At the r2SCAN+rVV10 level, Rb4SnSbI3 in P3m1 shows a density ρ of 4.07 g/cm3, an energy relative to the most stable decomposition products of 43 meV/atom and a cohesive energy of 2.79 eV/atom. According to r2SCAN+U+rVV10, I8MnW2 in #12 has a density ρ of 5.91 g/cm3 and an energy relative to the most stable decomposition products of 113 meV/atom. According to r2SCAN, antifluorite Rb2O in Fm-3m has a density ρ of 4.04 g/cm3, an energy relative to the most stable decomposition products of -129 meV/atom and a cohesive energy of 2.50 eV/atom. Experimentally, Rb2O (Fm-3m) has a density of 4 g/cm³ and a cohesive energy of 2.569 eV per atom (cubic, 0 K). At the r2SCAN+rVV10 level, CuO5Se2 in #15 shows a density ρ of 4.62 g/cm3, an energy relative to the most stable decomposition products of -13 meV/atom and a cohesive energy of 3.79 eV/atom. At the r2SCAN level, L10 MnGa in P4/mmm shows a density ρ of 7.33 g/cm3, an energy relative to the most stable decomposition products of -55 meV/atom, a cohesive energy of 3.27 eV/atom and a D(EF) of 0.33 per eV per atom. According to r2SCAN, F6Hg2Sn in #2 has a density ρ of 7.05 g/cm3, an energy relative to the most stable decomposition products of -30 meV/atom and a cohesive energy of 3.18 eV/atom. At the r2SCAN+rVV10 level, Cs3NaCl2 in P-3m1 shows a density ρ of 2.63 g/cm3, an energy relative to the most stable decomposition products of 77 meV/atom, a cohesive energy of 2.50 eV/atom and a D(EF) of 0.31 per eV per atom. According to r2SCAN+rVV10, Na2Se2Sr in #164 has a density ρ of 3.54 g/cm3, an energy relative to the most stable decomposition products of 20 meV/atom and a cohesive energy of 3.61 eV/atom. According to r2SCAN, AuCl6Cs2Sb in #139 has a density ρ of 4.22 g/cm3, an energy relative to the most stable decomposition products of 85 meV/atom and a cohesive energy of 2.90 eV/atom. At the r2SCAN level, Br6LiRb2Sc in #225 shows a density ρ of 3.78 g/cm3 and a cohesive energy of 3.47 eV/atom. According to r2SCAN, chalcopyrite BCuSe2 has a density ρ of 5.71 g/cm3 and a cohesive energy of 3.97 eV/atom. According to r2SCAN+U, CoO4Sb in #109 has a density ρ of 6.27 g/cm3. At the vdW-DF-cx level, Cl2O3Si2 in #150 shows a density ρ of 1.75 g/cm3 and an energy relative to the most stable decomposition products of 29 meV/atom. According to r2SCAN, CN2Ta6 in #164 has a density ρ of 15.39 g/cm3, an energy relative to the most stable decomposition products of 78 meV/atom, a cohesive energy of 8.06 eV/atom and a D(EF) of 0.41 per eV per atom. At the r2SCAN level, AgCd in #227 shows a density ρ of 9.73 g/cm3, an energy relative to the most stable decomposition products of 34 meV/atom, a cohesive energy of 2.00 eV/atom and a D(EF) of 0.24 per eV per atom. At the r2SCAN level, CoCs4S4 in #114 shows a density ρ of 3.59 g/cm3, an energy relative to the most stable decomposition products of 111 meV/atom and a cohesive energy of 3.12 eV/atom. At the r2SCAN+D4 level, 2H-WTe2 in P63/mmc shows a density ρ of 9.38 g/cm3 and an energy relative to the most stable decomposition products of 31 meV/atom. In experiments on WTe2 (orthorhombic, Pmn21), the density is 9.51 g/cm³. At the r2SCAN+U level, MnFeF4 in P2/m shows a density ρ of 4.11 g/cm3. At the r2SCAN level, As2O3 in Pnma (no spin) shows a density ρ of 4.18 g/cm3 and a cohesive energy of 3.98 eV/atom. Measurements on As2O3 (cubic, Fd-3m) find a density of 3.87 g/cm³. Measurements on As2O3 (phase not stated) find a cohesive energy of 4.16 eV per atom (heats of formation). According to r2SCAN, Ti2Ni-type CoHf2 has a density ρ of 12.91 g/cm3, an energy relative to the most stable decomposition products of 85 meV/atom, a cohesive energy of 6.01 eV/atom and a D(EF) of 0.80 per eV per atom. At the r2SCAN+U level, Cs2MnI6 in Fm-3m shows a density ρ of 4.69 g/cm3 and a D(EF) of 0.554 per eV per atom. At the r2SCAN level, Cs2F6Zr in #225 shows a density ρ of 3.97 g/cm3, an energy relative to the most stable decomposition products of 35 meV/atom and a cohesive energy of 5.03 eV/atom. According to r2SCAN, LuPtSn in #189 has a density ρ of 12.97 g/cm3 and a D(EF) of 0.30 per eV per atom. At the PBE level, BH3MnO4 in #4 shows a density ρ of 2.34 g/cm3, an energy relative to the most stable decomposition products of 69 meV/atom and a cohesive energy of 4.73 eV/atom. According to PBE, ErInRh in #189 has a density ρ of 10.11 g/cm3, an energy relative to the most stable decomposition products of -14 meV/atom and a D(EF) of 0.64 per eV per atom. At the PBE level, Cl4Nb in #71 shows a density ρ of 2.46 g/cm3, an energy relative to the most stable decomposition products of -11 meV/atom and a cohesive energy of 3.89 eV/atom. In experiments on Cl4Nb (C2/m), the density is 3.23 g/cm³. According to PBE, B12U in #225 has a density ρ of 5.91 g/cm3, an energy relative to the most stable decomposition products of -77 meV/atom, a cohesive energy of 6.52 eV/atom and a D(EF) of 0.37 per eV per atom. Experimentally, B12U (Fm-3m) has a density of 5820 kg/m³ (B12U type). At the r2SCAN+rVV10 level, Cu2I6InNa in #12 shows a density ρ of 5.13 g/cm3, an energy relative to the most stable decomposition products of 39 meV/atom and a cohesive energy of 2.64 eV/atom. According to r2SCAN, Ge2MnZr2 in #127 has a density ρ of 7.05 g/cm3, a cohesive energy of 5.18 eV/atom and a D(EF) of 0.636 per eV per atom. At the PBE level, Mn3Ga2Al in Cmmm shows a density ρ of 6.87 g/cm3, an energy relative to the most stable decomposition products of 31 meV/atom, a cohesive energy of 3.56 eV/atom and a D(EF) of 0.48 per eV per atom. At the r2SCAN level, WNiB2 in Pnma shows a density ρ of 12.07 g/cm3, an energy relative to the most stable decomposition products of 32 meV/atom, a cohesive energy of 6.59 eV/atom and a D(EF) of 0.22 per eV per atom. According to r2SCAN+rVV10, I2O5Sc2Sr3 in #139 has a density ρ of 4.85 g/cm3, an energy relative to the most stable decomposition products of 4 meV/atom and a cohesive energy of 5.79 eV/atom.